{"formula": "Ba2AuP", "case": "(110) surface slab, ~8 Å thick, indexed on the ordered crystal's axes, outermost P replaced by As", "xc": "DFT (r2SCAN)", "ionization potential (IP) [eV]": 3.03}
{"formula": "Zr3Se4Te2", "case": "2D slab", "xc": "DFT (r2SCAN)", "CBM depth below vacuum [eV]": 5.01}
{"formula": "Pb2SSe", "sg": "Pmn21", "case": "(100) surface, 8.6 Å thick film", "xc": "DFT (r2SCAN)", "mean distance to the closest neighbouring atom [Å]": 2.798, "geometric slab thickness excluding atomic radii [Å]": 6.507, "minimum atomic pair distance r_min [Å]": 2.751}
{"formula": "CdZnSeTe", "sg": "Cc", "case": "(010) surface, 8.6 Å film", "xc": "optB88-vdW", "ionization potential (IP) [eV]": 5.66}
{"formula": "TaNbMoMn", "sg": "P4mm", "case": "(110) surface, 11.0 Å thick film", "xc": "DFT (r2SCAN)", "remark": "doubtful: the cells may be in different spin or electronic states, so their differences needn't come from the stated change", "electronic density of states near the Fermi level (within about 0.2 eV) [states/eV per atom]": 0.841}
{"formula": "VPd3", "case": "(111) surface slab, slab thickness of about 11 Å", "xc": "DFT-PBEsol", "lattice parameter along the a axis [Å]": 5.428, "mean distance to the closest neighbouring atom [Å]": 2.612, "thickness d from the bottommost to the topmost atom [Å]": 8.857}
{"formula": "Y2GeCl2", "sg": "P-3m1", "case": "sheet, 1 layer", "xc": "r2SCAN+D3(BJ)", "cleavage energy [J/m²]": 0.23}
{"formula": "SnMoS3Se", "sg": "C2/m", "xc": "rVV10", "atomic volume [Å³ per atom]": 22.3}